First-principles data

- bare (110)-oriented GaAs substrate, etch step *Ga + *AsH2 + HF(g) → *Ga-F + AsH3(g) (HF turning AsH2 into AsH3; once the site has reacted with 2 HF), simulation cell of 1.35 nm²: r2SCAN+rVV10 Ga-F distance at the transition state (a bond that the reaction forms) 1.90 Å, As-H distance at the transition state (a bond that the reaction forms) 1.64 Å, fluorine–hydrogen separation in the transition state for the bond that breaks 1.28 angstrom, arsenic–gallium separation in the transition state for the bond that breaks 2.46 angstrom, lower bound on the wavenumber of the unstable (imaginary) mode at the TS 428 cm⁻¹